Simulation summary

bare W(110), reaction APTES → Si(OEt)2(C3H8N)* + OEt* (APTES = (3-aminopropyl)triethoxysilane), 1.13 nm² cell by r2SCAN+rVV10 -> Bader charge of the reacting W atom at the transition state 0.34 e, Bader charge of the reacting Si atom at the transition state 2.03 e, Bader charge of the reacting O atom at the transition state -1.23 e